Computed values

AlNO₄ (space group No. 82)
functional: SevenNet-l3i5+D3(BJ) (machine-learned potential)
Voigt–Reuss–Hill shear modulus: 22.47 GPa
polycrystalline Young's modulus (Hill): 58.65 GPa
stiffness matrix element C11: 93.34 GPa
stiffness matrix element C12: 10.42 GPa
stiffness matrix element C13: 44.13 GPa
stiffness matrix element C33: 68.26 GPa

rhombohedral BaTiO₃, +1.6% (0001) biaxial strain
functional: optB86b-vdW+U
remark: doubtful
strain energy: 7.083 meV/atom
average in-plane stress (σ_xx + σ_yy)/2 (tensile > 0): 5.620 GPa

ScGaAl2O6 (space group R3)
functional: PBE
Voigt–Reuss–Hill shear modulus: 97.57 GPa
polycrystalline Young's modulus (Hill): 251.4 GPa
stiffness matrix element C11: 363.4 GPa
stiffness matrix element C12: 155.1 GPa
stiffness matrix element C13: 107.2 GPa

SnSi3 (space group P-4m2)
functional: PBE
V/N: 23.9 Å³/atom

MnFePdNi₅ (space group No. 123), -0.8% (100) biaxial strain
functional: MACE-MPA-0 (machine-learned potential)
V/N: 11.9 Å³/atom

ordered Mg₀.₅Zn₀.₅O (space group No. 160), -1.5% (0001) biaxial strain
functional: PBE
remark: without LO-TO splitting
highest phonon wavenumber at q = 0 (without LO–TO splitting): 539 1/cm

ordered Mg₀.₄Zn₀.₆S₀.₈Se₀.₂ (space group No. 160)
functional: PET-MAD-S 1.6 (machine-learned potential)
softest optical mode frequency at q = 0 (negative if unstable): 39.48 1/cm

ordered Sn₀.₅Ge₀.₅ (space group No. 44), +1% (010) biaxial strain
functional: r2SCAN
cell parameter a: 4.364 angstrom
b: 4.310 angstrom
c lattice constant: 31.09 angstrom
mass density: 5.433 g/cm^3
average distance from each atom to its closest neighbor: 2.632 angstrom
distance from germanium to the closest atom in its first coordination shell: 2.550 angstrom

zinc-blende ZnS, under 2 GPa
functional: HSE06@PBE
calculated band gap: 3.29 eV
experiment: ZnS (sphalerite, F-43m) at ambient pressure: band gap 3.6 eV

defect chalcopyrite HgAl₂Te₄, under 2 GPa
functional: PBEsol
V/N: 29.8 Å³/atom

LaRu₂P₂ (space group No. 139), -2.4% (110) biaxial strain
functional: WC
density of states within about 0.2 eV of the Fermi energy: 0.507 states/eV per atom
strain energy: 18.09 meV/atom
average in-plane stress (σ_xx + σ_yy)/2 (tensile > 0): -6.979 GPa

zinc-blende GaBi (space group F-43m), -0.5% uniaxial strain along [110]
functional: PBEsol+SOC
V/N: 32.1 Å³/atom

Mo₆IrAu (space group No. 200), (110)-plane biaxial strain: +3%, cell clamped out of plane
functional: PET-OMAD-S (machine-learned potential)
strain energy: 45.86 meV/atom
average in-plane stress (σ_xx + σ_yy)/2 (tensile > 0): 14.97 GPa

Mn₃SnP (space group No. 166)
functional: LDA
remark: doubtful: it includes the strain energy of another functional's geometry
formation energy per atom: 0.28 eV atom⁻¹

Ge2Si (space group Pm)
functional: PET-MAD-S 1.6 (machine-learned potential)
V/N: 21.9 Å³/atom

BaMgZrTiO6 (space group F-43m)
functional: PBEsol+U
V/N: 13.1 Å³/atom